{"formula": "orthorhombic CoMoP", "sg": "Pnma, #62", "case": "(100) face, t_film = 8.6 Å", "xc": "PBEsol", "surface energy [J/m2]": 3.3}
{"formula": "tetragonal NiPtCoFe", "sg": "I4̄m2, #119", "case": "(100) face, t_film = 3.7 Å", "xc": "HSE06", "remark": "doubtful: it includes the strain energy of another functional's geometry", "surface energy [J/m2]": 1.8}
{"formula": "tetragonal PtIrSc₂", "sg": "P4/mmm, #123", "case": "(110) face, t_film = 6.8 Å", "xc": "HISS", "remark": "doubtful: it includes the strain energy of another functional's geometry", "surface energy [J/m2]": 1.7}
{"formula": "monoclinic CsAsH", "sg": "C2/m, #12", "case": "(010) face, t_film = 8.5 Å", "xc": "LDA", "remark": "doubtful: it includes the strain energy of another functional's geometry", "surface energy [J/m2]": 0.5}
{"formula": "rhombohedral AlGa₄P₃As₂", "sg": "R3m, #160", "case": "(112̄0) face, t_film = 5.9 Å", "xc": "r2SCAN", "surface energy [J/m2]": 0.9}
{"formula": "Rh6Zn5B", "sg": "Immm", "case": "(001) surface, 12.2 Å film", "xc": "r2SCAN", "surface energy [J/m2]": 1.7}
{"formula": "monoclinic Sn₄NiPd", "sg": "P2₁/c, #14", "case": "(010) face, t_film = 3.5 Å", "xc": "r2SCAN", "surface energy [J/m2]": 0.8}
{"formula": "trigonal WV₂", "sg": "P3̄m1, #164", "case": "(101̄0) face, t_film = 3.7 Å", "xc": "HSE06", "remark": "doubtful: it includes the strain energy of another functional's geometry", "surface energy [J/m2]": 2.9}
{"formula": "hexagonal PdSrSb", "sg": "P6₃/mmc, #194", "case": "(112̄0) face, t_film = 4.5 Å", "xc": "HISS", "remark": "doubtful: it includes the strain energy of another functional's geometry", "surface energy [J/m2]": 0.9}
{"formula": "tetragonal MnW₄", "sg": "I4/m, #87", "case": "(100) face, t_film = 10.3 Å", "xc": "PBEsol", "remark": "doubtful", "surface energy [J/m2]": 3.7}
{"formula": "orthorhombic ScCrO₃ (scandium chromite)", "sg": "Pnma, #62", "case": "(001) face, t_film = 10.0 Å", "xc": "PBEsol", "remark": "not the ground state", "surface energy [J/m2]": 1.8}
{"formula": "rhombohedral Fe₇V₆", "sg": "R3̄m, #166", "case": "(101̄1) face, t_film = 7.8 Å", "xc": "r2SCAN", "remark": "doubtful", "surface energy [J/m2]": 2.5}